Simulation summary

We ran PET-OMAD-S (machine-learned potential) on Ti$_{3}$Mo$_{3}$Ga$_{4}$ (#38) and found that its polycrystalline shear modulus in the Voigt-Reuss-Hill approximation is 98.18 GPa and its isotropic Young's modulus in the Voigt–Reuss–Hill (VRH) scheme is 245.9 GPa.
When the (010) surface plane of YInScAlN$_{4}$ (#8) (3.5 Å slab) is calculated with DFT (PBE), the ionization potential (IP) is 4.05 eV.
When a neutral aluminum-site vacancy (next to 6 Al and 6 Cu) in eta2-AlCu (Cu-rich environment, 30 atoms per supercell) is calculated with DFT (PBE), the formation enthalpy is 0.61 eV.
We ran DFT (PBEsol) on a gold atom occupying a magnesium lattice site (site 3 of 3) in Mg$_{5}$ZnO$_{6}$ (#65) (substituted fraction x = 1/20) and found that its substitutional energy is 7.83 eV.
We ran DFT (r2SCAN) on MgCd$_{2}$Te$_{3}$ (#156) and found that its calculated direct gap E$_{g}$,dir is 1.521 eV.
We ran revPBE+D3(BJ) on the (111) surface of Cs2SnI6 (Fm-3m) (13.9 Å film) and found that its surface energy σ is 0.19 J m-2.
We ran EAM (force field) on TiAgAl2 (P4/mmm) (remark: doubtful: it relaxed to a cell whose proportions differ from the given one's by over 8%) and found that its polycrystalline shear modulus in the Voigt-Reuss-Hill approximation is 22.02 GPa, its isotropic Young's modulus in the Voigt–Reuss–Hill (VRH) scheme is 60.13 GPa, its elastic stiffness coefficient c$_{11}$ is 132.9 GPa, its elastic stiffness coefficient c$_{12}$ is 49.38 GPa, its elastic stiffness coefficient c$_{13}$ is 61.85 GPa and its elastic stiffness coefficient c$_{33}$ is 78.06 GPa.
We ran DFT-LDA on a free-standing 2D crystal of SnZnSe$_{2}$ (#160) (1L) and found that its calculated electronic band gap is 1.39 eV.